{"formula": "ZrFe₄Al(100) slab", "sg": "F4̄3m", "xc": "r²SCAN", "electron work function [eV]": 4.37}
{"formula": "KBi4Cu3W8O32", "sg": "P-1", "xc": "HSE06", "ΔE_f [eV atom⁻¹]": -1.76}
{"formula": "VCuAl₂(100) slab", "sg": "P4/mmm", "xc": "r²SCAN", "E_surf [J/m²]": 1.95}
{"formula": "hcp iron", "case": "compare: elements", "xc": "LDA", "band gap calculated within the local density approximation [eV]": 0.00, "lab value": "Fe (Im-3m): band gap = 0 eV (a metal, no gap)"}
{"formula": "lanthanum calcium oxyborate", "sg": "Cm", "xc": "HSE06", "computed energy gap [eV]": 6.07}
{"formula": "LaCO(111̄) slab", "sg": "C2/m", "xc": "r²SCAN", "E_surf [J/m²]": 0.61}
{"formula": "CaNi₅As₂", "sg": "Immm", "xc": "r²SCAN", "incompressibility [GPa]": 136}
{"formula": "Zn₂₆SnO₂₇", "sg": "F4̄3m", "case": "temperature: 300, carriers: electrons, doping: 19", "xc": "r²SCAN", "AMSET n-type PF_best/PF_worst at 300 K and the optimal doping for the best axis": 1.0, "peak n-type ZT at 300 K with an assumed lattice thermal conductivity": 0.56, "deformation potential constant E_1 for electrons [eV]": 3.7, "AMSET input high-frequency relative permittivity": 6.9, "static permittivity entered in the AMSET transport calculation": 12.8, "effective POP energy [meV]": 45}
{"formula": "Tl₂ZrS₃(102̄) slab", "sg": "P2₁/m", "xc": "r2SCAN+rVV10", "E_surf [J/m²]": 0.29}
{"formula": "Ca₇ZnF₁₆(100) slab", "sg": "Fm3̄m", "xc": "r²SCAN", "E_surf [J/m²]": 1.50}
{"formula": "CuTaO₃", "sg": "C2/m", "xc": "r²SCAN", "conduction-band density of states effective mass [m_e]": 7.63, "valence-band DOS effective mass [m_e]": 17.25, "minimum interband spacing to the next-higher band over near-edge electron states [eV]": 0.28, "m*_e along the lightest axis [m_e]": 2.01, "electron effective mass in the heaviest direction [m_e]": 28.34, "magnitude of the exchange splitting of the conduction band edge [eV]": 0.00}
{"formula": "BaMgBiF", "sg": "P4/nmm", "xc": "an optimally tuned hybrid (PBE-based, with a spin-orbit correction)", "computed direct–fundamental bandgap difference (optimally tuned hybrid functional) [eV]": 0.00}
{"formula": "tetragonal WSi2", "sg": "I4/mmm", "case": "(001) surface", "xc": "r²SCAN", "E_surf [J/m²]": 2.68}
{"formula": "Bi₇MnSb₂₄Se₄₈", "sg": "Cm", "xc": "r2SCAN+rVV10", "crystal density [g cm⁻³]": 6.04, "energy above the lowest-energy combination of other phases [meV per atom]": 33, "cohesion energy [eV atom⁻¹]": 3.03, "DOS(E_F) [per eV per atom]": 0.15}
{"formula": "Ba₇MgMn₄Fe₄O₂₄", "sg": "Cm", "xc": "r²SCAN", "maximum local moment m_max [μB]": 3.35, "saturation magnetization [T]": 0.66, "magnitude of the spin polarization at the Fermi level [%]": 100, "E(lowest non-FM order) − E(FM) [meV per magnetic atom]": 11}
{"formula": "beta-ZrSi", "sg": "Cmcm", "case": "(111) surface, slab: large", "xc": "BEEF-vdW, on RPBE's structures", "BEEF-vdW oxygen adsorption energy E_ads [eV]": -1.68, "adsorption energy ΔE_ads of OH calculated with the BEEF-vdW functional [eV]": -1.101, "ΔE_O* − ΔE_OH* (BEEF-vdW) [eV]": -0.57}